Task: estimate the r2SCAN+rVV10 result for triclinic C<sub>16</sub>H<sub>34</sub>Cu<sub>2</sub>N<sub>8</sub>O<sub>2</sub>PtS<sub>4</sub> (#2).
Answer: hole mass (at 5° from [1−10]) 8.2 m_e and hole mass (at 7° from c) 21 m_e